Calculated properties

Compound; Symmetry; System; Theory; Remark; Highest-frequency Γ mode without LO–TO splitting [cm-1]
AgGaPdPt; I4/mmm; -1% biaxial strain in the (001) plane; DFT (r2SCAN); without LO-TO splitting; 227
TiPt2S2Se4; P3m1; -; rVV10; without LO-TO splitting; 299
IrLaP₂Ru; I4̄m2; -; PET-OMAD-S (machine-learned potential); without LO-TO splitting; 376
AuMgSe₄Zn₂; I4̄2m; -; DFT (r2SCAN); without LO-TO splitting; 290
BPbTi₃; Pm3̄m; -; optB88-vdW; without LO-TO splitting; 638
molybdenum monoboride (MoB); I4₁/amd; +1.6% biaxial strain in the (100) plane; MACE-MPA-0 (machine-learned potential); without LO-TO splitting; 646
Al₄NbZr; F4̄3m; -; DFT-PBEsol; without LO-TO splitting; 524
Bi₂SnTe; I4̄2d; -; DFT (r2SCAN); without LO-TO splitting; 120
KP₂RbZn₂; P3̄m1; -; hybrid DFT (HSE06); without LO-TO splitting; 316
As₆Ga₅In; P31m; -; PET-OMAD-S (machine-learned potential); without LO-TO splitting; 260
PbSn₂Te₃; Immm; -; DFT-PBEsol; without LO-TO splitting; 113
HfO₆WZr; P312; -; PET-OMat-S (machine-learned potential); without LO-TO splitting; 708
BePb₄S₅; Immm; -; DFT-PBEsol; without LO-TO splitting; 316
Cd₂HgMg₂SeTe₄; Cm; -3% biaxial strain in the (010) plane, other dimensions held; hybrid DFT (HSE06); without LO-TO splitting; 306
AlBrH; Immm; on the lattice of TlHBr; DFT (r2SCAN); without LO-TO splitting; 4414
AuBr₆Cu; R3̄; -; PET-MAD-S 1.6 (machine-learned potential); without LO-TO splitting; 190